DFT results

Calculations on La₂Rh₅Cu₂In [P4/mbm, #127] with DFT (r2SCAN) yield a magnitude of e²qQ/h at the Cu site of 36.8 MHz, a max. NQR freq. (Cu) of 19.3 MHz, an EFG tensor eigenvalue Vzz for In of -6.49 ×10²¹ V/m², an In-site field-gradient asymmetry parameter of 0.00, a magnitude of e²qQ/h at the In site of 121 MHz and a max. NQR freq. (In) of 20.2 MHz.
With r2SCAN+rVV10, we obtain for Ba₂Pt₄Bi₃Sb [P4̄m2, #115] a magnitude of e²qQ/h at the Sb site of 171 MHz and a max. NQR freq. (Sb) of 51.3 MHz.
Calculations on RbLaNb2O7 [Imma] with DFT (r2SCAN) yield a magnitude of e²qQ/h at the La site of 50.6 MHz, a max. NQR freq. (La) of 10.0 MHz, an EFG tensor eigenvalue Vzz for Nb of -3.00 ×10²¹ V/m², a Nb-site field-gradient asymmetry parameter of 0.51, a magnitude of e²qQ/h at the Nb site of 23.2 MHz and a max. NQR freq. (Nb) of 3.79 MHz.
Calculations on InGaTeO₆ [P3̄1c, #163] with DFT (r2SCAN) yield a magnitude of e²qQ/h at the Ga site of 9.08 MHz, a max. NQR freq. (Ga) of 4.54 MHz, an EFG tensor eigenvalue Vzz for Te of 2.82 ×10²¹ V/m², a Te-site field-gradient asymmetry parameter of 0.00, an EFG tensor eigenvalue Vzz for O of -11.2 ×10²¹ V/m² and an O-site field-gradient asymmetry parameter of 0.85.
Calculations on MgZr₂TaN₄ [P2/m, #10] with DFT (r2SCAN) yield a magnitude of e²qQ/h at the Ta site of 533 MHz and a max. NQR freq. (Ta) of 114 MHz.
With r2SCAN+rVV10, we obtain for Rb₃Mg₂I₂Br₅ [I4/mmm, #139] a magnitude of e²qQ/h at the I site of 262 MHz and a max. NQR freq. (I) of 78.6 MHz.
With DFT (r2SCAN), we obtain for BeInF₃ [Pnma, #62] a magnitude of e²qQ/h at the In site of 53.8 MHz and a max. NQR freq. (In) of 8.30 MHz.
Calculations on Sr₃Ni₂O₆ [R3̄c, #167] with r2SCAN+U yield a magnitude of e²qQ/h at the O site of 6.38 MHz and a max. NQR freq. (O) of 1.83 MHz.
With r2SCAN+U, we obtain for BaNi3V2O8(OH)2 [R-3m] a magnitude of e²qQ/h at the Ni site of 36.2 MHz, a max. NQR freq. (Ni) of 18.1 MHz, an EFG tensor eigenvalue Vzz for V of -0.55 ×10²¹ V/m², a V-site field-gradient asymmetry parameter of 0.05, a magnitude of e²qQ/h at the V site of 0.686 MHz and a max. NQR freq. (V) of 0.147 MHz.
Calculations on Rb₃Tl₄InI₈ [R3̄m, #166] with r2SCAN+rVV10 yield a magnitude of e²qQ/h at the In site of 7.90 MHz and a max. NQR freq. (In) of 1.32 MHz.
With DFT (r2SCAN), we obtain for Sr2ScTeO6 [R-3] a magnitude of e²qQ/h at the Sc site of 4.52 MHz, a max. NQR freq. (Sc) of 0.968 MHz, an EFG tensor eigenvalue Vzz for Te of 0.09 ×10²¹ V/m², a Te-site field-gradient asymmetry parameter of 0.00, an EFG tensor eigenvalue Vzz for O of 7.91 ×10²¹ V/m² and an O-site field-gradient asymmetry parameter of 0.16.
With DFT (r2SCAN), we obtain for BaPdSi [P2₁/c, #14] a magnitude of e²qQ/h at the Pd site of 188 MHz, a max. NQR freq. (Pd) of 54.0 MHz, an EFG tensor eigenvalue Vzz for Si of -3.11 ×10²¹ V/m² and a Si-site field-gradient asymmetry parameter of 0.86.
With DFT (r2SCAN), we obtain for LaNi₂Al [P6₃/mmc, #194] a magnitude of e²qQ/h at the Ni site of 23.2 MHz, a max. NQR freq. (Ni) of 11.6 MHz, an EFG tensor eigenvalue Vzz for Al of 3.94 ×10²¹ V/m², an Al-site field-gradient asymmetry parameter of 0.00, a magnitude of e²qQ/h at the Al site of 14.0 MHz and a max. NQR freq. (Al) of 4.19 MHz.
With DFT (r2SCAN), we obtain for CaCuCrSe₃ [P2₁/m, #11] a magnitude of e²qQ/h at the Cu site of 5.36 MHz, a max. NQR freq. (Cu) of 2.97 MHz, an EFG tensor eigenvalue Vzz for Cr of -1.41 ×10²¹ V/m², a Cr-site field-gradient asymmetry parameter of 0.67, a magnitude of e²qQ/h at the Cr site of 5.13 MHz and a max. NQR freq. (Cr) of 2.75 MHz.
Calculations on La₂NiIn [P4/mmm, #123] with DFT (r2SCAN) yield a magnitude of e²qQ/h at the Ni site of 0.401 MHz, a max. NQR freq. (Ni) of 0.200 MHz, an EFG tensor eigenvalue Vzz for In of -11.4 ×10²¹ V/m², an In-site field-gradient asymmetry parameter of 0.00, a magnitude of e²qQ/h at the In site of 212 MHz and a max. NQR freq. (In) of 35.3 MHz.
Calculations on SrTa₂O₆ (strontium metatantalate) [P3̄1m, #162] with DFT (r2SCAN) yield a magnitude of e²qQ/h at the Ta site of 245 MHz, a max. NQR freq. (Ta) of 52.5 MHz, an EFG tensor eigenvalue Vzz for O of 0.68 ×10²¹ V/m², an O-site field-gradient asymmetry parameter of 0.22, a magnitude of e²qQ/h at the O site of 0.422 MHz and a max. NQR freq. (O) of 0.125 MHz.
With r2SCAN+rVV10, we obtain for Rb₃SbS₃ [P2₁3, #198] a magnitude of e²qQ/h at the S site of 24.6 MHz and a max. NQR freq. (S) of 12.3 MHz.
Calculations on CaMg₂BiN [P4/mmm, #123] with DFT (r2SCAN) yield a magnitude of e²qQ/h at the Mg site of 19.3 MHz, a max. NQR freq. (Mg) of 5.77 MHz, an EFG tensor eigenvalue Vzz for Bi of 43.0 ×10²¹ V/m², a Bi-site field-gradient asymmetry parameter of 0.00, a magnitude of e²qQ/h at the Bi site of 438 MHz and a max. NQR freq. (Bi) of 73.1 MHz.
With DFT (r2SCAN), we obtain for Mg₂Cu₃Ge₂ [C2/m, #12] a magnitude of e²qQ/h at the Ge site of 28.7 MHz and a max. NQR freq. (Ge) of 4.68 MHz.
With r2SCAN+U, we obtain for Ca2BiCrO6 [Cmc21] a magnitude of e²qQ/h at the Bi site of 315 MHz, a max. NQR freq. (Bi) of 52.3 MHz, an EFG tensor eigenvalue Vzz for Cr of 9.61 ×10²¹ V/m², a Cr-site field-gradient asymmetry parameter of 0.13, a magnitude of e²qQ/h at the Cr site of 34.8 MHz and a max. NQR freq. (Cr) of 17.5 MHz.
With DFT (r2SCAN), we obtain for CsMn₂P₂ [I4/mmm, #139] a magnitude of e²qQ/h at the Mn site of 39.9 MHz, a max. NQR freq. (Mn) of 12.0 MHz, an EFG tensor eigenvalue Vzz for P of 2.22 ×10²¹ V/m² and a P-site field-gradient asymmetry parameter of 0.00.
Calculations on CsLiAgCl3 [Cmcm] with r2SCAN+rVV10 yield a magnitude of e²qQ/h at the Li site of 0.043 MHz, a max. NQR freq. (Li) of 0.022 MHz, an EFG tensor eigenvalue Vzz for Ag of 2.05 ×10²¹ V/m² and an Ag-site field-gradient asymmetry parameter of 0.61.
Calculations on CoBO₃ [P1̄, #2] with r2SCAN+U yield a magnitude of e²qQ/h at the B site of 2.70 MHz and a max. NQR freq. (B) of 1.35 MHz.
Calculations on Ba₂LaInSe₄ [P2/m, #10] with r2SCAN+rVV10 yield a magnitude of e²qQ/h at the In site of 15.1 MHz and a max. NQR freq. (In) of 2.41 MHz.